Computed values

Compound; System; Theory; Remark; d_TS(H–Cl), reacting atoms [Å]; d_TS(Mo–N), reacting atoms [Å]; d_TS(N–H), reacting atoms [Å]; d_TS(Mo–Cl), reacting atoms [Å]
amorphous Al2O3 with 7.2×10¹⁴ OH/cm²; "reaction [C2H2N3]H* + MoCl5 → [C2H2N3]MoCl4* + HCl at a full inhibitor layer of 1,2,4-triazole (bound by triazole + OH* → C2H2N3* + H2O; 2.7 per nm²), cell footprint 1.11 nm²"; r²SCAN+rVV10; "one patch of a glass that a learned potential made; the slab has a lower form"; 1.51; 2.34; 1.41; 2.59